DFT results

## monoclinic ZrO2, pair made of zirconium-site hafnium and zirconium-site silicon, charge state 0
r²SCAN results
remark: such values missed their lab check
initial-state O 1s BE shift vs. pristine bulk (one atom, 2.9 Å from defect center): -0.02 eV
initial-state ΔE_B(O 1s), defective minus perfect crystal, for a single atom 3.1 Å from the defect centre (lower signed value of 2 site types there): -0.62 eV
initial-state chemical shift of the oxygen 1s binding energy, referenced to the perfect lattice, for the atom with the higher value of 2 distinct kinds lying 3.1 Å from the centre of the defect: 0.57 eV
initial-state O 1s BE shift vs. pristine bulk (one atom, 3.4 Å from defect center): -0.12 eV
initial-state O 1s BE shift vs. pristine bulk (one atom, 3.8 Å from defect center): 0.01 eV
initial-state O 1s BE shift vs. pristine bulk (one atom, 4.2 Å from defect center): -0.44 eV